First-principles data

Compound  Symmetry  Method  Remark  Energy of mixing from Co3Ni and Pt3Ni in the Pm-3m structure [meV/atom]
Co3Pt3Ni2  Fmmm  N12  doubtful: the cell and its end members may not have kept one structure  -28.59